HSE06 gives cubic CuF<sub>2</sub> in Pa-3 a theoretical band gap of 0.00 eV.
HSE06+D3 predicts that cubic TeF<sub>6</sub> in Im-3m (6 GPa) has a theoretical band gap of 7.40 eV.
vdW-DF2 gives orthorhombic Pb<sub>2</sub>Ta in Fddd (uniaxially strained by +2% along [010]) a theoretical band gap of 0.00 eV.
r²SCAN gives tetragonal Al<sub>2</sub>Ag<sub>5</sub> in I4/mmm (2.5 GPa) a theoretical band gap of 0.00 eV.
HSE12 gives monoclinic Sn<sub>4</sub>Cu<sub>2</sub>Ag in C2/m a theoretical band gap of 0.00 eV.
HSE06 predicts that hexagonal TaNb<sub>5</sub> in P-62m has a theoretical band gap of 0.00 eV.
PBEsol gives orthorhombic GaCu<sub>2</sub>BSe<sub>4</sub> in Ama2 a theoretical band gap of 0.00 eV.
HSE06 predicts that orthorhombic Ni<sub>2</sub>Se in Cmcm (+2% strain along the [001] axis, no transverse cell relaxation) has a theoretical band gap of 0.00 eV.